We ran HSE06 on strontium copper oxide (SrCu2O2) (I41/amd) and found that its 300 K lattice thermal conductivity (LTC) along a from the Peierls–Boltzmann equation using HSE06 is 2.21 W m⁻¹ K⁻¹, its lattice thermal conductivity along the b axis at 300 K from the Boltzmann transport equation with HSE06 is 2.21 W m⁻¹ K⁻¹, its κ_L,c (300 K, BTE, HSE06) is 2.43 W m⁻¹ K⁻¹, its mean free path above which phonons carry half of the heat at 300 K (Boltzmann transport, HSE06) is 11.0 nm, its Tr(κ_L)/3 of the isotope-pure crystal at 300 K from the phonon Boltzmann equation with HSE06 is 2.29 W m⁻¹ K⁻¹ and its Γ_4ph/Γ_total of heat-carrying modes (300 K, BTE, HSE06) is 20.5 %.
When the La-Pd-Cu compound La2Pd4Cu3 (Cmce) is calculated with r2SCAN, the average volume per atom is 17.9 Å^3/atom.
We ran HSE06 on SnGe4Te4Se (R3m) and found that its calculated electronic band gap is 0.75 eV.
We ran r²SCAN+rVV10 on barium cobalt nitride (BaCo2N2) (I4/mcm) and found that its average volume per atom is 16.2 Å^3/atom.
When the (061) face of cobalt aluminum boride (Co2AlB2) (Cmmm) is calculated with r2SCAN, the γ_surf is 1.84 J m-2.
When a (015)-oriented PrGeSi surface (Imma) is calculated with r2SCAN, the γ_surf is 0.56 J m-2.
We ran HSE06 on Cu2SiTe3 (Cmc21) and found that its HSE06 birefringence at 248 nm is 0.060 and its index of refraction at λ = 248 nm (HSE06) is 2.57.
We ran r2SCAN on the Ba-Mg-Zn compound BaMgZn2 (Pnma) and found that its shear modulus G is 15 GPa and its modulus of elasticity in tension is 38 GPa.